DFT results

1. K1 Na1 Pd1 Se2(110) slab [Cmc2₁], 14.3 Å thick film: r2SCAN meta-GGA CBM depth below vacuum 3.69 eV